DFT results

formula	symmetry	case	theory	RMS displacement of Sb along one axis at 298 K (r2SCAN) [Å]
Ba2GaSbO6	Fm-3m, #225	element: Sb	r2SCAN, harmonic	0.05
TaOsSb	F-43m, #216	element: Sb	r2SCAN, harmonic	0.059
Th3Pt3Sb4	I-43d, #220	element: Sb	r2SCAN, harmonic	0.073